Q: What does WC give for HfPo in F-43m (remark: doubtful: it includes the strain energy of another functional's geometry)?
A: The energy per atom referenced to the NiAs-type structure is 871.7 meV/atom.

Task: estimate the RPA@r²SCAN result for NbS in P6_3/mmc (input structure: wurtzite (B4)).
Answer: energy per atom referenced to the NiAs-type structure 566.4 meV/atom

Q: What does DFT-PBEsol give for CdSe in Fm-3m (remark: doubtful: it includes the strain energy of another functional's geometry)?
A: The energy per atom referenced to the NiAs-type structure is -29.26 meV/atom.